Ag4TeS7 in P1, No. 1; r2SCAN (remark: doubtful: the cell and its end members may not have kept one structure); enthalpy of mixing ΔH_mix from the Cc end members AgS2 and AgTe2 -34.22 meV per atom